Formula	Case	Theory	Mean bond length of zinc atoms [Å]
polar orthorhombic (Pca21) Hf0.5Zr0.5O2 with Zn on 3.12% of the cation sites and compensating vacancies on 1.56% of the O sites	(001) film at +2% biaxial strain, one quasi-random Zr16Hf15ZnO63 cell	r2SCAN+rVV10	2.084